Q: What does vdW-DF3-opt1 give for Mg3BaSe4 in Pm-3m?
A: The G_VRH is 31.17 GPa, the modulus of elasticity (Hill average) is 78.08 GPa, the isotropic Poisson ratio (VRH) is 0.252, the aggregate compressional wave velocity VP is 4.693 km s⁻¹, the speed of sound (shear waves, polycrystal) is 2.701 km s⁻¹ and the Debye temperature from elastic wave velocities is 303.2 K.